First-principles data

the reaction Al(iPr-amd)(C2H5)* → Al(C2H5)* + iPr-amd* on Al-terminated θ-CuAl2(001) (iPr-amd: N,N'-diisopropylacetamidinate) was studied in optB88-vdW//rev-vdW-DF2 (remark: this method puts whole depositions too far uphill), where its reaction energy (each species adsorbed separately) equals 0.25 eV. Within PBEsol ΔSCF on r2SCAN+rVV10 geometries, a Y atom (bonded to 6 N and 3 C) of gaseous tris(N,N'-diisopropylformamidinato)yttrium (Y(iPr-fmd)3) (isolated molecular species) (remark: its lab check passed, but lacked some of these elements; its calibration, in a metal, may not carry over; less sure for a transition metal in a compound) is found to have a core-level Y 3d5/2 binding energy (from the vacuum level, calibrated to one measured line) of 162.02 eV. Within transition-state theory on rev-vdW-DF2//r2SCAN+rVV10, the reaction Ru(tmm)(CO)3 → Ru(tmm)(CO)2* + CO (Ru(tmm)(CO)3 = tricarbonyl(trimethylenemethane)ruthenium) on a-Al2O3 (7.2 OH/nm²) (at a gas pressure of 10 Pa, in a 1.11 nm² simulation cell) (remark: not checked against measurements; one patch of a glass that a learned potential made; the slab has a lower form) is found to have a Arrhenius activation energy of desorption of the gaseous product (250 °C) of 0.20 eV and a log10 of the rate constant of desorption of the gaseous product in s⁻¹ (250 °C) of 12.6. A Ta_i center in m-HfO2 was studied in r2SCAN (remark: the spin is unsure; a lower state may be missing), where its local moment on the Ta atom (charge +4, in its PAW sphere) equals 0.49 μB, its local moment on the Ta atom (charge +2, in its PAW sphere) equals 0.45 μB and its local moment on the Ta atom (charge 0, in its PAW sphere) equals 0.31 μB. Within rev-vdW-DF2, Al(C2H5)Cl adsorbed on the Al-terminated Al3Ta(110) surface (remark: this method missed its lab check) is found to have a formation energy (against Al(s), CH4(g), HCl(g) and H2(g)) of -0.74 eV. an adlayer of atomic Si on Ni/Si-terminated NiSi(010) (axes b < a < c) (supercell area of 1.16 nm²) was studied in rev-vdW-DF2, where its work function (13.9 per nm²) equals 4.72 eV and its mean Bader charge per adsorbate (13.9 per nm²) equals 0.07 e. Within transition-state theory on HSE06-D3(BJ)//r2SCAN+rVV10, the reaction [CHO2]* + Ru(EtCp)2 → EtCp* + [CHO2]Ru(EtCp) (Ru(EtCp)2 = bis(ethylcyclopentadienyl)ruthenium) at a full inhibitor layer of HCOOH (bound by HCOOH + OH* → CHO2* + H2O; 4.1 per nm²) on amorphous SiO2 with 4.1 OH per nm² (1.45 nm² cell, gas at 10 Pa) (remark: not checked against measurements; one patch of a glass that a learned potential made; the slab has a lower form; with estimated vibrations) is found to have a Arrhenius activation energy of desorption of the gaseous product (250 °C) of 0.81 eV and a log10 of the rate constant of desorption of the gaseous product in s⁻¹ (250 °C) of 11.1. gaseous ZrF4(OMe2) (name: (dimethyl ether)tetrafluorozirconium) was studied in ωB97M-V without VV10//ωB97X-D3(BJ), where its dipole moment equals 5.39 D. Within HSE06, a Ni_i center in ferroelectric orthorhombic ZrO2 (remark: a further charge may be stable; a lower state may be missing; this method missed its lab check) is found to have a highest stable charge of 4 e and a lowest stable charge of -2 e. The 108 O atoms in indium gallium oxide (amorphous, 1 In per 1 Ga) (pristine, quenched model 3) was studied in r2SCAN with semicore states (remark: such values missed their lab check; a learned potential made the glass), where its mean size of the quadrupole coupling C_Q of ¹⁷O (over all) equals 4.19 MHz, its mean size of the quadrupole coupling C_Q of ¹⁷O (over the 73 bonded to 3 metals) equals 5.02 MHz and its mean size of the quadrupole coupling C_Q of ¹⁷O (over the 34 bonded to 4 metals) equals 2.49 MHz. An O atom (neighbours Zn at 2.07 Å (which has 5 O), Zn at 2.09 Å (4 O), In at 2.12 Å (6 O), In at 2.18 Å (6 O)) in indium zinc oxide (amorphous, 1 In per 1 Zn) (defect-free, melt-quenched sample 4, broadened by 1 eV, energy scale aligned to the experimental peak of ZnO) was studied in r2SCAN with half a core hole (remark: not checked against measurements; a learned potential made the glass), where its peak cross-section of the O K-edge absorption (1st of 3 peaks) equals 1.08 Mb, its peak cross-section of the O K-edge absorption (2nd of 3 peaks) equals 0.79 Mb and its peak cross-section of the O K-edge absorption (3rd of 3 peaks) equals 0.65 Mb. Within rev-vdW-DF2, the band of the bend of SiH bonded to two Ge and Si (2 modes per cell) at the reacting site after the step GeH4(g) → GeH3* + H* (at the two atoms of one dimer (bare Si and bare Si)) on clean Si0.25Ge0.75(001)-2×1 (2.5 nm² cell) (remark: not checked against measurements; the product may have lower forms) is found to have an infrared intensity (per cell, field normal to the surface) of 0.4 km/mol. An O atom (bonded to 3 Ga at 1.82 to 1.94 Å) in gallium zinc oxide (amorphous, 5 Ga per 1 Zn) (pristine, quenched model 2) was studied in HSE06 on r2SCAN geometries (remark: such values missed their lab check; a learned potential made the glass), where its quadrupole coupling C_Q of ¹⁷O equals 4.87 MHz. Within optB88-vdW//rev-vdW-DF2, the reaction Si3H8* + Br* → SiH3SiH2SiH2* + HBr* on Si-terminated C54-TiSi2(111) (remark: not checked against measurements) is found to have a reaction energy (each species adsorbed separately) of 0.83 eV. Within ωB97M-V//r2SCAN+rVV10, NF3 adsorbed on monolayer MoS2 (freestanding) (undissociated, 0.72 molecules/nm²) (remark: not checked against measurements) is found to have an adsorption energy (negative if bound) of -0.19 eV. CCCHCHCC on Mo(321) was studied in optB88-vdW//rev-vdW-DF2 (remark: the same calculation in rev-vdW-DF2 missed its lab check), where its formation energy (against CH4(g) and H2(g)) equals 5.20 eV. Within HSE06, an Ag_i center in β-Si3N4 (net spin moment: 0 μB for charge +1, 1 μB for charge 0) (remark: such values missed their lab check) is found to have a relaxation energy (charge +1, from the geometry of charge 0) of 0.87 eV, a Huang Rhys factor (charge +1, from the geometry of charge 0) of 12, an effective phonon energy (charge +1, along the +1/0 configuration coordinate) of 63 meV, a relaxation energy (charge 0, from the geometry of charge +1) of 0.82 eV, a Huang Rhys factor (charge 0, from the geometry of charge +1) of 12 and an effective phonon energy (charge 0, along the +1/0 configuration coordinate) of 60 meV. Within r2SCAN+rVV10, the reaction SiH3* + H* → SiH2* + H2(g) (elimination from an adsorbed fragment; the group's H leaves with the other site's H) at two neighbouring top atoms (C-SiH3 and C-H) on otherwise hydrogen-covered (000-1) face of 4H-SiC (cell area 0.98 nm²) (remark: its k-points omit Γ, so the gap may be too wide) is found to have a lowest unoccupied level of the slab (after the step, with any gaseous product gone, relative to vacuum) of -1.33 eV. Within HSE06, Nb on Si's site in diamond cubic Si (Fd-3m) (in its lowest form at each charge) is found to have a transition level above valence band (0/-1) of 0.64 eV, a pressure coefficient of the transition level's height above the valence band (0/-1) of -2 meV/GPa and a pressure coefficient of the transition level's depth below the conduction band (0/-1) of -16 meV/GPa. Experiment gives Si (Fd-3m) a defect level below the conduction band of 0.28 eV (for Nb, acceptor, Nb implanted, junction space-charge techniques). An O atom (bonded to 1 In and 2 Zn; 2.84 Å from the defect) at an O vacancy holding one H (charge +1; as H on metal; the missing O was bonded to 1 Ga and 2 Zn; nearest metals Ga at 1.8 Å, Zn at 2.1 Å, Zn at 2.8 Å, In at 3.1 Å and Ga at 3.7 Å) in InGaZnO4 (amorphous, low density, 4.75 g/cm³) was studied in r2SCAN (remark: not checked against measurements; a learned potential made the glass; without the cell's charged background, about 0.2 eV higher per unit of positive charge; with the core hole its sign may differ), where its initial-state O 1s binding-energy shift (relative to its element's mean in the defect-free film) equals -0.15 eV and its initial-state O 1s binding-energy shift (relative to the same atom without the defect) equals 0.39 eV. Within rev-vdW-DF2, *ScI2 + *H → *ScI + *HI on the mixed Al/Sc-terminated Al3Sc(111) surface (remark: this method puts whole depositions too far uphill) is found to have a reaction energy (each species adsorbed separately) of 2.61 eV. Within PBE0-D3(BJ)//ωB97X-D3(BJ), the reactant-side complex on the gas-phase abstraction pathway from Zn(CH3)2 + H to Zn(CH2)(CH3) + H2 (multiplicity: doublet) (remark: not checked against measurements) is found to have an enthalpy at 298 K relative to the separated reactants of -30.7 kJ/mol. gaseous AlH2(SH) (name: dihydrido(sulfanyl)aluminium) was studied in ωB97M-V//ωB97X-D3(BJ), where its S 3p share of the orbital emptied by vertical ionization equals 91 %, its Al 3p share of the orbital emptied by vertical ionization equals 7 % and its root-mean-square radius of the orbital emptied by vertical ionization equals 1.3 Å. RuBr3 (P63/mcm, #193) was studied in rev-vdW-DF2 (remark: not checked against measurements; has imaginary modes; open d shells are described poorly without a U), where its harmonic enthalpy of formation at 298 K (from solid Ru and Br2 gas at 1 bar) equals -0.513 eV/atom. An In atom (bonded to 5 O at 2.06 to 2.26 Å) in indium gallium oxide (amorphous, 3 In per 1 Ga) (pristine, quenched model 4) was studied in LAK on r2SCAN geometries (remark: such values missed their lab check, which had only other elements; a learned potential made the glass), where its quadrupole coupling C_Q of ¹¹⁵In equals -188 MHz. the gas-phase reaction Ru(thd)2(CO)2 + NH3 → Ru(NH2)(thd)(CO)2 + Hthd (thd: 2,2,6,6-tetramethyl-3,5-heptanedionato) was studied in ωB97M-V//PBE0-D3(BJ) (remark: not checked against measurements), where its reaction enthalpy at 298 K equals 156.7 kJ/mol, its Gibbs energy of reaction at 298 K and 1 bar equals 136 kJ/mol, its Gibbs energy of reaction at 500 K and 1 bar equals 121 kJ/mol and its Gibbs energy of reaction at 700 K and 1 bar equals 105 kJ/mol. Within ωB97M-V//PBE0-D3(BJ), the gas-phase reaction BiH2(NHMe) → BiH + MeNH2 (remark: not checked against measurements; the products need a change of spin) is found to have an activation enthalpy at 298 K (one step) of 150.8 kJ/mol, a Gibbs energy of activation at 298 K and 1 bar (one step) of 151 kJ/mol, a Gibbs energy of activation at 500 K and 1 bar (one step) of 151 kJ/mol and a Gibbs energy of activation at 700 K and 1 bar (one step) of 152 kJ/mol. the gas-phase reaction TaI3 → TaI2 + I was studied in PBE0-D3(BJ) (remark: a ground state's spin is unsure), where its bond dissociation enthalpy at 298 K equals 317.9 kJ/mol and its reaction entropy at 298 K and 1 bar equals 109 J/(mol K). Within PBEsol + Boltzmann transport with a constant mean free path, Ga9Pt2Y3 (Immm, #71) (r2SCAN-relaxed structure, a < b < c) (remark: the same calculation in r2SCAN missed its lab check; so anisotropic that a polycrystal's value can lie far from the mean) is found to have an apparent carrier density from the size of the mean Hall coefficient at 295 K of 3.56 ×10²² cm⁻³ and a Hall mobility at 295 K per nm of mean free path of 0.862 cm²/(V s). the reactant complex (RC) of the silylation ScBr3(g) + SiH2Cl2(g) → Sc(SiHCl2)Br2(g) + HBr(g) (spin multiplicity 1) was studied in ωB97M-V//ωB97X-D3(BJ) (remark: not checked against measurements), where its enthalpy at 298 K relative to the separated reactants equals -67.9 kJ/mol. the iridium (111) surface with adsorbed CO (supercell area of 1.03 nm²) was studied in rev-vdW-DF2, where its work function (7.8 per nm²) equals 6.23 eV, its mean Bader charge per adsorbate (7.8 per nm²) equals -0.12 e, its work function (9.7 per nm²) equals 6.28 eV, its mean Bader charge per adsorbate (9.7 per nm²) equals -0.12 e, its work function (11.6 per nm²) equals 6.40 eV and its mean Bader charge per adsorbate (11.6 per nm²) equals -0.13 e. Within r2SCAN with semicore states, an In atom (bonded to 5 O at 2.05 to 2.29 Å) in a-In–Ga–Zn–O with cation ratio In:Ga:Zn = 1:2:1 (pristine, quenched model 4) (remark: such values missed their lab check, which had only other elements; a learned potential made the glass) is found to have a quadrupole coupling C_Q of ¹¹⁵In of 136 MHz.